First-principles data

- a-InGaZnO4 model prepared by cooling at 270 K/ps, O atom (bonded to 2 Ga and 1 Zn; 3.53 Å from the defect) at interstitial H (charge -1; as a hydroxyl; nearest metals In at 2.7 Å, In at 2.8 Å, Ga at 3.2 Å, In at 3.5 Å and Zn at 3.5 Å): HSE06 on r2SCAN geometries (remark: such values missed their lab check; a learned potential made the glass; it may ionize in a larger cell; metals trap two of the electrons, and in HSE06 such forms are almost never as stable as charge +1) NQCC C_Q for ¹⁷O 4.96 MHz